Simulation summary

K₅NaTe₃ (space group P6̄2m); PBE+SOC; effective mass of electrons: 0.24 m_e